Simulation summary

formula	symmetry	method	result
tetragonal Sc3ZnAl2	P4/mmm, no. 123	r2SCAN	elastic constant (C11) 115 GPa; elastic constant (C12) 61.5 GPa; elastic constant (C13) 71.9 GPa; elastic constant (C33) 102 GPa; elastic constant (C44) 91.8 GPa; elastic constant (C66) 89.6 GPa
monoclinic V2Te2O9	P2_1/c, no. 14	r2SCAN	nearest neighbours (V–O) 1.58 Å; nearest neighbours (Te–O) 1.88 Å